hafnium tin oxide HfSnO4 (space group P-42_1m), In_Hf center, substitution level 1/4 / PET-OMat-S (machine-learned potential) / substitution energy: 7.64 eV
indium gallium nitride In5GaN6 (space group P31m), Mg_In center (site 2 of 2), substitution level 1/15 / MACE-MPA-0 (machine-learned potential) / substitution energy: -1.41 eV